First-principles data

Crystal & Space group & Theory & Remark & Result \\
\hline
Mg2CuZn2 & Cmc21 & r2SCAN & - & width of the hyperbolic region 0.00 eV; average interband dielectric loss factor ε″ over the 800–2500 nm band 66 \\
Ru5Pt4 & I4/mmm & r2SCAN & - & single-crystal elastic constant C11 531 GPa; single-crystal elastic constant C12 170 GPa; single-crystal elastic constant C13 209 GPa; single-crystal elastic constant C33 494 GPa; single-crystal elastic constant C44 197 GPa; single-crystal elastic constant C66 142 GPa \\
TaNb14Rh & P4/mmm & r2SCAN & - & ε′(633 nm) -8.2; absorptive part ε2 of the complex permittivity for 633 nm light 27 \\
Ca2Ir3AgSn4 & P-4m2 & r2SCAN & - & width of the hyperbolic region 0.00 eV; average interband dielectric loss factor ε″ over the 800–2500 nm band 43 \\
PbCrNbO6 & P-31c & r2SCAN+U & - & mh (∥ ab) 18 m0; c-axis hole mass mh,c 5.5 m0 \\
Ag2VO2(AsO4) & P-1 & r2SCAN & - & mean Bader effective charge QB of Ag 0.73 e; mean Bader effective charge QB of V 2.29 e; mean Bader effective charge QB of As 2.83 e; mean Bader effective charge QB of O -1.10 e \\
Ti4TaGe3 & I4/mcm & r2SCAN & - & C_abs/V of a small sphere in water (400–700 nm) 12 μm²/μm³; C_abs/V of a small sphere in water (700–1350 nm) 5.8 μm²/μm³ \\
Rb4P2S6 & P21/c & r2SCAN+rVV10 shifted to the HSE06 gap & - & direct absorption onset at α = 1 μm⁻¹ 4.29 eV; calculated absorption threshold measured from the band-gap energy 0.23 eV; direct absorption onset at α = 10 μm⁻¹ 4.60 eV; direct absorption coefficient at 589 nm 0.00 per μm; limiting efficiency of a 0.5-micrometre-thick solar cell based on the direct absorption spectrum 0.0 % \\
Y3NiSn2 & Pnma & r2SCAN & - & distance between the nearest nickel and tin atoms 2.65 Å; distance between the nearest yttrium and nickel atoms 2.90 Å \\
HfZr2Pt2 & P4/mbm & r2SCAN & - & absorptive part of the interband relative permittivity at 3 eV 11; absorptive part of the interband relative permittivity at 5 eV 9.9 \\
FeNiPt & C2 & HSE06 & - & calculated VBM–CBM gap 0.00 eV \\
Dy2GeAt2 & R-3m & r2SCAN+rVV10 & 4f levels left out & calculated smallest direct band-gap energy Eg,dir 0.71 eV \\